Calculated properties

1. missing oxygen atom with 2 added hydrogen atoms near the monolayer-WSe2/amorphous-Al2O3 interface, 1.7 Å from interface 1 on the amorphous Al2O3 side: r2SCAN+rVV10 (remark: one site in one model; one charge is only metastable; the passivant doesn't stay bonded at the defect; a nearby site is lower; a lower state of another sort isn't counted; includes a wider rearrangement of the stack; an unsure charge correction; the same calculation in HSE06 missed its lab check) ε(+4/+2) − E_VBM (monolayer WSe2) -0.51 eV
2. W on Hf's site near the interface of amorphous HfO2 on monolayer WSe2, 1.8 Å into the amorphous HfO2 from interface 1, at a site bonded to 5 O: HSE06+D3(BJ) (remark: one site in one model; includes a wider rearrangement of the stack; this method missed its lab check) ε(+2/+1) − E_VBM (monolayer WSe2) 0.48 eV, (+2/+1) CTL below the CBM of monolayer WSe2 1.27 eV, ε(+2/+1) − E_VBM, a-HfO2 2.84 eV, trap depth below the conduction band of amorphous HfO2, +2/+1 transition 2.72 eV, ε(+1/0) − E_VBM (monolayer WSe2) 1.41 eV, (+1/0) CTL below the CBM of monolayer WSe2 0.34 eV